compound, symmetry, system, functional, remark, ⁶⁹Ga isotropic hyperfine coupling [MHz], axial hyperfine coupling constant b of ⁶⁹Ga (with A∥ = a + 2b) [MHz]
GaN (gallium(III) nitride), -, "germanium replacing gallium neighboring manganese replacing gallium, charge 0, spin 5/2, about C1 symmetry, nucleus: Ga with 4 N at 1.91 to 1.96 Å, 3.18 Å from the atom with the most spin, the higher in isotropic coupling's size of 2 such", r2SCAN on HSE06 geometries, the isotropic part lacks core polarization; in a test radical the isotropic part was over 25% off the all-electron value, 10.7, 0.63
β-gallia, No. 12, "tungsten replacing gallium, charge 0, spin 3/2, on the Ga site with 6 O at a mean 2.00 Å, about Cs symmetry, nucleus: Ga with 4 O at 1.83 to 1.87 Å, 3.33 Å from the atom with the most spin", HSE06, "rough, as it's sensitive to the k-mesh; the isotropic part lacks core polarization", 17.5, 0.74